Computed values

ωB97M-V//ωB97X-D3(BJ) predicts that the gas-phase dissociation of the loosely bound FSO$_{3}$H⁻ complex into SO$_{2}$(OH)⁻ and F (parent molecule: fluorosulfonic acid) (remark: not checked against measurements) has an E$_{diss}$ at 0 K of 3.38 eV.
r²SCAN on HSE06 geometries predicts that N replacing O (N$_{\mathrm{O}}$) in bixbyite Y$_{2}$O$_{3}$ (charge 0, spin 1/2, about C1 symmetry) has a net spin magnetization summed over all N sites of 0.84 electrons, a net spin magnetization summed over all O sites of 0.13 electrons and a net spin magnetization summed over all Y sites of 0.03 electrons.
r²SCAN predicts that an O atom (bonded to 2 In and 1 Ga; 2.98 Å from the defect) at an O vacancy holding one H (charge +1; as H on metal; the missing O was bonded to 2 In and 2 Zn; nearest metals In at 2.2 Å, Zn at 2.3 Å, Zn at 3.2 Å, In at 3.3 Å and Ga at 3.5 Å) in low-density a-InGaZnO$_{4}$ (ρ = 5.24 g/cm³) (remark: such values missed their lab check; a learned potential made the glass; includes a lasting rearrangement of the glass) has a ¹⁷O NMR quadrupolar coupling parameter C_Q of 5.43 MHz and an EFG asymmetry parameter η of 0.19.
r²SCAN+rVV10//rev-vdW-DF2 predicts that the reaction N2* → 2 N* on Si-terminated MnP-type RhSi(011) (axes b < a < c) (remark: not checked against measurements) has a reaction energy E$_{rxn}$, non-interacting separate adsorbates of 1.59 eV.